DFT results

| formula | space group | case | method | remark | result |
|---|---|---|---|---|---|
| cubic GaP | - | tantalum on the gallium site, charge +2, atom: P with 1 Ta at 2.39 Å and 3 Ga at 2.44 Å, 2.4 Å from the defect | PBEsol ΔSCF on r2SCAN geometries | such values missed their lab check, which had only other elements; one k-point can split like atoms by about 0.3 eV | core-level P 2p binding-energy shift (relative to the perfect crystal) 0.60 eV |
| Al₂O₃/In-terminated InP(001) | - | added P atom (bonded to 2 O at 1.54 to 1.70 Å and 1 P at 2.36 Å; 0.4 Å into the InP from the interface) at P on In's site (charge 0; 0.4 Å into the InP from the interface) in a stack | r2SCAN ΔSCF on HSE06 geometries | atoms' shifts narrowly missed their lab check; one small model of the interface; this charge may be bound only by the small cell | core-level P 2p binding-energy shift (relative to the mean line inside the InP without the defect) 2.60 eV |
| 4H-SiC | P63mc | Ga on Si's site next to P on C's site, 4H polytype, charge 0, on the C site with 4 Si at 1.89 Å and the Si site with 4 C at 1.89 to 1.90 Å, atom: P with 3 Si at 2.12 to 2.13 Å and 1 Ga at 2.20 Å, part of the defect | HSE06 ΔSCF on r2SCAN geometries | such values missed their lab check, which had only other elements | core-level P 2p binding-energy shift (relative to P on Si's site at charge +1) -3.92 eV |